DFT results

[r2SCAN+rVV10] ScZr2Sb in #131, (111) surface: electron work function = 3.44 eV
[DFT (r2SCAN)] Sc6Au5Zn in #65: E_f = -0.79 eV/atom
[RPBE] famatinite (Cu3SbS4), (102) surface: electron work function = 5.17 eV
[r2SCAN+rVV10] InSb3Te6 in R-3m: barrier height for layer gliding = 2.09 meV/Å^2
[r2SCAN+rVV10] Zn3In2Te6 in #5: calculated band gap = 1.40 eV
[hybrid DFT (HSE06)] PrTa3O9 in #11 (remark: 4f levels left out): calculated band gap = 4.77 eV
[r2SCAN (on a learned potential's structures, which DFT didn't relax again where its forces were small, with any size correction from that potential's own relaxations)] La3GaO6 in Cmc21, ion: Li, by: interstitial, directions: 1: diffusion barrier of interstitial lithium along the most favourable path = 0.168 eV
[hybrid DFT (HSE06)] BiAl(BO3)2 in #5: E_f = -2.36 eV/atom